gas-phase reaction Hf(NMe2)3(dmp) → Hf(NMe2)3 + dmp, dmp: 3-dimethylaminopropyl; a collision-limit estimate on CCSD(T)//PBE0-D3(BJ) (remark: not checked against measurements); upper-bound log10 k(p→∞) at 200 °C, with k in s⁻¹: -18.6; upper-bound log10 k(p→∞) at 300 °C, with k in s⁻¹: -11.6; upper-bound log10 k(p→∞) at 400 °C, with k in s⁻¹: -6.7
gas-phase reaction HfCl3(NEt2) → HfCl3 + NEt2; a collision-limit estimate on ωB97M(2)//PBE0-D3(BJ) (remark: not checked against measurements); upper-bound log10 k(p→∞) at 200 °C, with k in s⁻¹: -26.0; upper-bound log10 k(p→∞) at 300 °C, with k in s⁻¹: -18.1; upper-bound log10 k(p→∞) at 400 °C, with k in s⁻¹: -12.6
the gas-phase reaction Zr(NHMe)4 → Zr(NHMe)3 + NHMe; a collision-limit estimate on CCSD(T)//PBE0-D3(BJ) (remark: not checked against measurements); upper-bound log10 k(p→∞) at 200 °C, with k in s⁻¹: -23.3; upper-bound log10 k(p→∞) at 300 °C, with k in s⁻¹: -15.9; upper-bound log10 k(p→∞) at 400 °C, with k in s⁻¹: -10.7
gas-phase reaction FeCp2 → FeCp + Cp; a collision-limit estimate on ωB97M(2)//PBE0-D3(BJ) (remark: not checked against measurements; far from the other functionals; a ground state's spin is unsure); upper-bound log10 k(p→∞) at 200 °C, with k in s⁻¹: -44.7; upper-bound log10 k(p→∞) at 300 °C, with k in s⁻¹: -32.9; upper-bound log10 k(p→∞) at 400 °C, with k in s⁻¹: -24.6
gas-phase reaction SiF3(StBu) → SiF3 + StBu; a collision-limit estimate on PBE0-D3(BJ) (remark: not checked against measurements); upper-bound log10 k(p→∞) at 200 °C, with k in s⁻¹: -23.1; upper-bound log10 k(p→∞) at 300 °C, with k in s⁻¹: -15.7; upper-bound log10 k(p→∞) at 400 °C, with k in s⁻¹: -10.5
the gas-phase reaction MgCl(NCO) → MgCl + NCO; a collision-limit estimate on PBE0-D3(BJ) (remark: not checked against measurements); upper-bound log10 k(p→∞) at 200 °C, with k in s⁻¹: -30.7; upper-bound log10 k(p→∞) at 300 °C, with k in s⁻¹: -22.2; upper-bound log10 k(p→∞) at 400 °C, with k in s⁻¹: -16.2
the gas-phase reaction PbF3 → PbF2 + F; a collision-limit estimate on PBE0-D3(BJ) (remark: not checked against measurements); upper-bound log10 k(p→∞) at 200 °C, with k in s⁻¹: 0.2; upper-bound log10 k(p→∞) at 300 °C, with k in s⁻¹: 3.0; upper-bound log10 k(p→∞) at 400 °C, with k in s⁻¹: 5.0
gas-phase reaction GeMe3(NiPr2) → GeMe3 + NiPr2; a collision-limit estimate on ωB97M-V//PBE0-D3(BJ) (remark: not checked against measurements); upper-bound log10 k(p→∞) at 200 °C, with k in s⁻¹: -13.3; upper-bound log10 k(p→∞) at 300 °C, with k in s⁻¹: -7.5; upper-bound log10 k(p→∞) at 400 °C, with k in s⁻¹: -3.4
the gas-phase reaction HfMe(OMe)3 → HfMe(OMe)2 + OMe; a collision-limit estimate on ωB97M(2)//PBE0-D3(BJ) (remark: not checked against measurements); upper-bound log10 k(p→∞) at 200 °C, with k in s⁻¹: -37.0; upper-bound log10 k(p→∞) at 300 °C, with k in s⁻¹: -27.1; upper-bound log10 k(p→∞) at 400 °C, with k in s⁻¹: -20.1
gas-phase reaction SeEtCl → SeCl + Et; a collision-limit estimate on PBE0-D3(BJ) (remark: not checked against measurements); upper-bound log10 k(p→∞) at 200 °C, with k in s⁻¹: -9.2; upper-bound log10 k(p→∞) at 300 °C, with k in s⁻¹: -4.3; upper-bound log10 k(p→∞) at 400 °C, with k in s⁻¹: -1.0
gas-phase reaction [Ga(NH2)]2 → 2 Ga(NH2); a collision-limit estimate on r²SCAN-D4//PBE0-D3(BJ) (remark: not checked against measurements); upper-bound log10 k(p→∞) at 200 °C, with k in s⁻¹: 7.9; upper-bound log10 k(p→∞) at 300 °C, with k in s⁻¹: 9.6; upper-bound log10 k(p→∞) at 400 °C, with k in s⁻¹: 10.8
gas-phase reaction SeMe(NEt2) → SeMe + NEt2; a collision-limit estimate on ωB97M-V//PBE0-D3(BJ) (remark: not checked against measurements); upper-bound log10 k(p→∞) at 200 °C, with k in s⁻¹: -2.0; upper-bound log10 k(p→∞) at 300 °C, with k in s⁻¹: 1.6; upper-bound log10 k(p→∞) at 400 °C, with k in s⁻¹: 4.2
gas-phase reaction [BiCl3]2 → 2 BiCl3; a collision-limit estimate on PBE0-D3(BJ) (remark: not checked against measurements); upper-bound log10 k(p→∞) at 200 °C, with k in s⁻¹: 12.4
the gas-phase reaction [Lu(NEtMe)3]2 → 2 Lu(NEtMe)3; a collision-limit estimate on ωB97M(2)//PBE0-D3(BJ) (remark: not checked against measurements); upper-bound log10 k(p→∞) at 200 °C, with k in s⁻¹: -8.9; upper-bound log10 k(p→∞) at 300 °C, with k in s⁻¹: -3.8; upper-bound log10 k(p→∞) at 400 °C, with k in s⁻¹: -0.3
gas-phase reaction MoEt6 → MoEt5 + Et; a collision-limit estimate on PBE0-D3(BJ) (remark: not checked against measurements; at the collision or kT/h limit); upper-bound log10 k(p→∞) at 200 °C, with k in s⁻¹: 13.0; upper-bound log10 k(p→∞) at 300 °C, with k in s⁻¹: 13.1
gas-phase reaction [Lu(OMe)3]2 → 2 Lu(OMe)3; a collision-limit estimate on ωB97M(2)//PBE0-D3(BJ) (remark: not checked against measurements); upper-bound log10 k(p→∞) at 200 °C, with k in s⁻¹: -10.2; upper-bound log10 k(p→∞) at 300 °C, with k in s⁻¹: -4.6; upper-bound log10 k(p→∞) at 400 °C, with k in s⁻¹: -0.7
gas-phase reaction Nb(vinyl)F4 → NbF4 + vinyl; a collision-limit estimate on ωB97M(2)//PBE0-D3(BJ) (remark: not checked against measurements); upper-bound log10 k(p→∞) at 200 °C, with k in s⁻¹: -10.7; upper-bound log10 k(p→∞) at 300 °C, with k in s⁻¹: -5.4; upper-bound log10 k(p→∞) at 400 °C, with k in s⁻¹: -1.8
gas-phase reaction GaEt3(SMe2) → GaEt3 + Me2S; a collision-limit estimate on ωB97M-V//PBE0-D3(BJ) (remark: not checked against measurements; at the collision or kT/h limit); upper-bound log10 k(p→∞) at 300 °C, with k in s⁻¹: 13.1
gas-phase reaction BH3 → BH2 + H; a collision-limit estimate on PBE0-D3(BJ) (remark: not checked against measurements); upper-bound log10 k(p→∞) at 200 °C, with k in s⁻¹: -29.8; upper-bound log10 k(p→∞) at 300 °C, with k in s⁻¹: -21.6; upper-bound log10 k(p→∞) at 400 °C, with k in s⁻¹: -15.9
gas-phase reaction Al(MeCp)3 → Al(MeCp)2 + MeCp; a collision-limit estimate on PBE0-D3(BJ) (remark: not checked against measurements); upper-bound log10 k(p→∞) at 200 °C, with k in s⁻¹: -7.5; upper-bound log10 k(p→∞) at 300 °C, with k in s⁻¹: -2.5; upper-bound log10 k(p→∞) at 400 °C, with k in s⁻¹: 1.0
gas-phase reaction Sb(iPr)Cl2 → SbCl2 + iPr; a collision-limit estimate on CCSD(T)//PBE0-D3(BJ) (remark: not checked against measurements); upper-bound log10 k(p→∞) at 200 °C, with k in s⁻¹: -6.0; upper-bound log10 k(p→∞) at 300 °C, with k in s⁻¹: -1.5; upper-bound log10 k(p→∞) at 400 °C, with k in s⁻¹: 1.6
gas-phase reaction CuCl(NCMe) → CuCl + MeCN, NCMe: acetonitrile; a collision-limit estimate on ωB97M-V//PBE0-D3(BJ) (remark: not checked against measurements; unsure, as CCSD(T) disagrees); upper-bound log10 k(p→∞) at 200 °C, with k in s⁻¹: 0.0; upper-bound log10 k(p→∞) at 300 °C, with k in s⁻¹: 3.0; upper-bound log10 k(p→∞) at 400 °C, with k in s⁻¹: 5.2
gas-phase reaction Sc(thd)3 → Sc(thd)2 + thd, thd: 2,2,6,6-tetramethyl-3,5-heptanedionato; a collision-limit estimate on ωB97M-V//PBE0-D3(BJ) (remark: not checked against measurements; the functionals disagree widely); upper-bound log10 k(p→∞) at 200 °C, with k in s⁻¹: -36.6; upper-bound log10 k(p→∞) at 300 °C, with k in s⁻¹: -26.3; upper-bound log10 k(p→∞) at 400 °C, with k in s⁻¹: -19.1
the gas-phase reaction BiCl2(NHtBu) → BiCl2 + NHtBu; a collision-limit estimate on ωB97M(2)//PBE0-D3(BJ) (remark: not checked against measurements); upper-bound log10 k(p→∞) at 200 °C, with k in s⁻¹: -5.3; upper-bound log10 k(p→∞) at 300 °C, with k in s⁻¹: -0.9; upper-bound log10 k(p→∞) at 400 °C, with k in s⁻¹: 2.2